DFT results

When hydrogen atom adsorbed on Al/Rh-terminated RhAl (110) at an Al(CH3) precoverage of 2.0 per nm² (simulation cell of 1.01 nm² in the surface plane) is calculated with rev-vdW-DF2, the net charge of the adsorbed species by Bader analysis is -0.31 e, the ΔΦ_ads is -0.05 eV and the largest harmonic frequency of the adsorbed species is 1130 cm⁻¹.
We ran rev-vdW-DF2 on the reaction NiCpN* → Ni(Cp)* + N* on Al-terminated Ni2Al3(10-11) (remark: this method missed its lab check) and found that its forward barrier E_a,fwd, referenced to the adsorbed reactant is 0.46 eV.
We ran rev-vdW-DF2//r²SCAN+rVV10 on the removal of one surface atom as TiF4(g) on anatase TiO2(001) following replacement of oxygen by fluorine on the bare surface, 3.1 O/nm² removed and 2 F added per O (lateral cell area of 1.28 nm²) (remark: not checked against measurements; an upper bound; the starting surface has a lower form) and found that its removal energy of the most easily removed site found, with surface species providing any ligands is 4.39 eV.
When the reaction CHC(C)O* → CCO* + CH* on Ir(100) is calculated with harmonic transition-state theory on r²SCAN+rVV10//rev-vdW-DF2 (remark: the same calculation in rev-vdW-DF2 missed its lab check on barriers), the log10 of the rate constant of the forward reaction in s⁻¹ at 200 °C is 5.5, the log10 of the rate constant of the forward reaction in s⁻¹ at 300 °C is 7.0, the log10 of the rate constant of the forward reaction in s⁻¹ at 400 °C is 8.0 and the base-10 logarithm of the per-site reverse rate constant in s⁻¹ at 300 °C and unit coverages is -4.6.